MgZnGe (P4/nmm) was studied in PBEsol, where its mean energy of a set of vacancies equals 0.30 eV.

orthorhombic CuMnVO<sub>4</sub> (Cmcm, orthorhombic) was studied in r²SCAN+U+rVV10, where its shear modulus equals 44 GPa and its Young's modulus equals 118 GPa.